Compound & Case & Functional & Remark & Result \\
\hline
surface-hydroxylated (0001) α-Al$_{2}$O$_{3}$ (areal density of bridging OH = 15.3 nm⁻²) & O atom (bonded to H and C) of intact adsorbed CF3COOH, adsorbed at a surface density of 0.73 × 10¹⁴ per cm² & HSE06 ΔSCF on r2SCAN+rVV10 geometries & not checked against measurements; partly dissociated, with a bond stretched by over 18% & O 1s binding energy shift relative to O bonded to H and C in gas-phase CF$_{3}$COOH -4.28 eV \\
HfO$_{2}$/SiO$_{2}$/Si(001) & O atom (bonded to 2 Si at 1.65 to 1.66 Å with an angle of 138°; 2.3 Å from the defect's centre; 0.1 Å into the Si from the Si/SiO2 interface at the channel's upper face) at a Si dangling bond (backed by two Si and one O) with added Cl (charge 0; 0.2 Å into the Si from the Si/SiO2 interface at the channel's upper face) in a stack & r2SCAN ΔSCF on HSE06 geometries & atoms' shifts narrowly missed their lab check; one small model of the interface; includes this model's interface dipole & O 1s core-level shift (CLS) referenced to the mean binding energy within the a-SiO$_{2}$ on the channel's upper side in the absence of the defect -0.82 eV \\
low-density amorphous structure of InGaZnO$_{4}$ at 5.24 grams per cubic centimetre & O atom (neighbours Zn at 1.92 Å (which has 4 O), Zn at 2.11 Å (5 O), In at 2.12 Å (6 O), In at 2.16 Å (6 O)), no defects, quench #2 & HSE06 ΔSCF on r2SCAN geometries & not checked against measurements; a learned potential made the glass & O 1s core-level shift (CLS) from the mean O binding energy in the pristine film -0.46 eV \\
amorphous In-Ga-Zn-O (In:Ga:Zn = 3:1:1) & O atom (neighbours Zn at 1.99 Å (which has 4 O), In at 2.14 Å (6 O), In at 2.23 Å (6 O), In at 2.35 Å (6 O)), no defects, quench #2 & HSE06 ΔSCF on r2SCAN geometries & not checked against measurements; a learned potential made the glass & O 1s core-level shift (CLS) from the mean O binding energy in the pristine film -0.48 eV \\